Computed values

At the LDA level, K2Ca2AsBi (space group P4mm, tetragonal) (remark: without LO-TO splitting) shows a highest zone-center phonon of 219 cm⁻¹.

Measurements on SnO2 (P42/mnm) find a highest zone-centre phonon of 776 cm⁻¹ (rutile, B2g Raman). According to GGA-PBE, rutile tin dioxide (remark: without LO-TO splitting) has a highest zone-center phonon of 696 cm⁻¹.

According to GFN1-xTB (tight binding), SnGeSi8 (space group R3m, rhombohedral) (remark: without LO-TO splitting) has a highest zone-center phonon of 466 cm⁻¹.

According to GGA-PBEsol, B3P2As (space group I-4m2, tetragonal) (ε = +1% along [100], all other strain components zero) (remark: without LO-TO splitting) has a highest zone-center phonon of 775 cm⁻¹.